{"compound": "barium cadmium arsenide Ba2CdAs2", "space_group": "Cmc2_1, No. 36", "method": "HSEsol", "E_form [eV atom⁻¹]": -1.11}
{"compound": "lanthanum magnesium tantalum oxide LaMg2TaO6", "space_group": "P2_1, No. 4", "method": "DFT (r2SCAN)", "E_form [eV atom⁻¹]": -3.22}
{"compound": "TlVBr3", "space_group": "P63/mmc", "method": "r2SCAN+rVV10", "E_form [eV atom⁻¹]": -1.15}
{"compound": "vanadium ditelluride (VTe2)", "space_group": "C2/m, No. 12", "method": "DFT (r2SCAN)", "E_form [eV atom⁻¹]": -0.45}